With r2SCAN, we obtain for ordered RuAs0.5P1.5 (Pm) an average volume of ruthenium atoms by Bader partitioning of 14.5 Å^3, an average volume of arsenic atoms by Bader partitioning of 16.3 Å^3 and an average volume of phosphorus atoms by Bader partitioning of 15.2 Å^3.
With r2SCAN, we obtain for NbIr4Al3 (P4/mmm) an average volume of niobium atoms by Bader partitioning of 12.9 Å^3, an average volume of iridium atoms by Bader partitioning of 21.7 Å^3 and an average volume of aluminum atoms by Bader partitioning of 4.1 Å^3.
Calculations on LuNi2B2 (C2/c) with r2SCAN yield an average volume of lutetium atoms by Bader partitioning of 13.6 Å^3, an average volume of nickel atoms by Bader partitioning of 12.8 Å^3 and an average volume of boron atoms by Bader partitioning of 9.3 Å^3.
Calculations on HfTiAs (Pnma) with r2SCAN yield an average volume of hafnium atoms by Bader partitioning of 16.5 Å^3, an average volume of titanium atoms by Bader partitioning of 12.5 Å^3 and an average volume of arsenic atoms by Bader partitioning of 22.9 Å^3.
With r2SCAN, we obtain for Ca2IrCuAl (Imm2) an average volume of calcium atoms by Bader partitioning of 14.4 Å^3, an average volume of iridium atoms by Bader partitioning of 36.3 Å^3, an average volume of copper atoms by Bader partitioning of 22.9 Å^3 and an average volume of aluminum atoms by Bader partitioning of 15.4 Å^3.
Calculations on Mg2Cu5Zn5 (Pmmm) with r2SCAN yield an average volume of magnesium atoms by Bader partitioning of 6.9 Å^3, an average volume of copper atoms by Bader partitioning of 16.2 Å^3 and an average volume of zinc atoms by Bader partitioning of 15.8 Å^3.
With r2SCAN+rVV10, we obtain for C6H4Cl2CuN2S (P21/m) an average volume of copper atoms by Bader partitioning of 10.4 Å^3, an average volume of carbon atoms by Bader partitioning of 10.4 Å^3, an average volume of nitrogen atoms by Bader partitioning of 12.3 Å^3, an average volume of hydrogen atoms by Bader partitioning of 5.8 Å^3, an average volume of sulfur atoms by Bader partitioning of 17.6 Å^3 and an average volume of chlorine atoms by Bader partitioning of 27.9 Å^3.
Calculations on C12H8AgN3O3S (P-1) with r2SCAN+rVV10 yield an average volume of silver atoms by Bader partitioning of 20.3 Å^3, an average volume of carbon atoms by Bader partitioning of 10.1 Å^3, an average volume of oxygen atoms by Bader partitioning of 15.2 Å^3, an average volume of nitrogen atoms by Bader partitioning of 10.5 Å^3, an average volume of hydrogen atoms by Bader partitioning of 5.9 Å^3 and an average volume of sulfur atoms by Bader partitioning of 22.7 Å^3.
Calculations on BaCaMgTe3 (Cmcm) with r2SCAN+rVV10 yield an average volume of barium atoms by Bader partitioning of 29.4 Å^3, an average volume of calcium atoms by Bader partitioning of 14.7 Å^3, an average volume of magnesium atoms by Bader partitioning of 7.1 Å^3 and an average volume of tellurium atoms by Bader partitioning of 51.2 Å^3.
With r2SCAN+rVV10, we obtain for RbCeAuS3 (Cmcm) an average volume of rubidium atoms by Bader partitioning of 26.8 Å^3, an average volume of cerium atoms by Bader partitioning of 18.2 Å^3, an average volume of gold atoms by Bader partitioning of 22.6 Å^3 and an average volume of sulfur atoms by Bader partitioning of 28.8 Å^3.
With r2SCAN+rVV10, we obtain for In6SnBi4 (P-6m2) an average volume of indium atoms by Bader partitioning of 26.5 Å^3, an average volume of tin atoms by Bader partitioning of 28.6 Å^3 and an average volume of bismuth atoms by Bader partitioning of 33.7 Å^3.
Calculations on AgCrSnSe2S2 (Imm2) with r2SCAN yield an average volume of silver atoms by Bader partitioning of 22.8 Å^3, an average volume of chromium atoms by Bader partitioning of 10.5 Å^3, an average volume of tin atoms by Bader partitioning of 16.2 Å^3, an average volume of selenium atoms by Bader partitioning of 27.7 Å^3 and an average volume of sulfur atoms by Bader partitioning of 25.4 Å^3.